DFT results

bare cobalt (0001) substrate, band of the up-and-down vibration of H bonded to three Co (one mode per cell) at the reacting site after the step aniline → NHPh* + H* (aniline dissociates at a bond to H), slab model with a cell area of 0.8 nm² / GGA-PBEsol (remark: such values missed their lab check in r2SCAN+rVV10; the product may have lower forms) / ν̃_harm: 1168 cm-1
hydroxylated monoclinic HfO<sub>2</sub>(-111) slab carrying 2.3 bridging and 2.3 terminal OH groups per square nanometer, band of the bend of CH bonded to two C and Hf (mixed with the C-C stretch of CH bonded to two C and Hf; the 4th highest in wavenumber of 6 such; 4 modes per cell) at the reacting site after the step O-H* + HfCp2Cl2 → O-Hf(C5H5)2Cl* + HCl, slab model with a cell area of 1.3 nm² / r²SCAN+rVV10 (remark: such values missed their lab check in r2SCAN+rVV10; the product may have lower forms) / mean harmonic wavenumber weighted by IR intensity: 1039 cm-1 / harmonic wavenumber after deuteration (H → D): 793 cm-1
bare molybdenum (110) substrate, band of the symmetric Mo-N stretch of NH2 bonded to two Mo (one mode per cell) at the reacting site before the step NH2* → NH* + H* (earlier: NH2 is adsorbed alone), slab model with a cell area of 1.1 nm² / rev-vdW-DF2 (remark: such values missed their lab check in r2SCAN+rVV10) / ν̃_harm: 504 cm-1
(101)-oriented alpha-cristobalite SiO<sub>2</sub> with 4.9 Q3 Si-OH surface sites per nm², band of the O-H stretch of hydrogen-bonded OH bonded to Si (the lower in wavenumber of 2 such; one mode per cell) at the reacting site after the step O-Ru(C5H5)(CO)2* + H2O → O-Ru(OH)(CO)2* + CpH (earlier: RuCpEt(CO)2 binds at O-H and loses Et as C2H6), slab model with a cell area of 1.6 nm² / rev-vdW-DF2 (remark: such values missed their lab check in r2SCAN+rVV10; the product may have lower forms) / ν̃_harm: 2635 cm-1
CuAu-type In<sub>0.5</sub>Ga<sub>0.5</sub>As, H<sub>i</sub>-Vac<sub>Ga</sub> associate, In and Ga in alternate (001) planes (the real alloy is mostly random), charge -2, Cs symmetry, local vibrational mode: the highest of 3, mainly a stretch of As-H / PBEsol at r²SCAN's lattice / ω<sub>harm</sub> (64-site cell, 1 k-point): 2057 cm-1
bare rhodium (111) substrate, band of the bend of CH bonded to two C and Ru (the 5th highest in wavenumber of 6 such; 2 modes per cell) at the reacting site after the step RuCp2 → Ru(C5H5)* + C5H5*, slab model with a cell area of 1.0 nm² / r²SCAN+rVV10 (remark: such values missed their lab check in r2SCAN+rVV10; the product may have lower forms) / mean harmonic wavenumber weighted by IR intensity: 879 cm-1
Ru(0001) with a (2×2) O adlayer at quarter-monolayer coverage in hcp hollows, band of the Ru-O stretch of O bonded to three Ru and Ti (the lower in wavenumber of 2 such; 2 modes per cell) at the reacting site after the step Ti(NMe2)4 → Ti(NMe2)3* + NMe2*, slab model with a cell area of 1.0 nm² / GGA-PBEsol (remark: such values missed their lab check in r2SCAN+rVV10; the product may have lower forms) / mean harmonic wavenumber weighted by IR intensity: 424 cm-1
(0001)-oriented α-Al<sub>2</sub>O<sub>3</sub> with a hydroxylated surface (15.3 bridging OH sites/nm²), band of the umbrella of CH3 bonded to Al (2 modes per cell) at the reacting site after the step O-SiMe3* + AlMe3 → O-AlMe2* + SiMe4 (earlier: SiMe3(NMe2) binds at O-H and loses NMe2 as HNMe2), slab model with a cell area of 1.4 nm² / rev-vdW-DF2 (remark: such values missed their lab check in r2SCAN+rVV10; the product may have lower forms) / mean harmonic wavenumber weighted by IR intensity: 1188 cm-1